Calculated properties

Calculations on the point defect Li_C in C in Fd-3m (charge state +1, 2 unpaired electrons, off-center Li) with HSE06 (remark: from a small supercell, whose images affect the defect strongly; rough, as a distortion around the defect is nearly unstable) yield a minimum principal value of the onsite force-constant tensor Φii of the lithium atom of 2.2 eV/Å², a Li self-force constant in the principal direction of intermediate stiffness of 20.2 eV/Å² and a Li self-force constant along the stiffest principal axis of 20.2 eV/Å².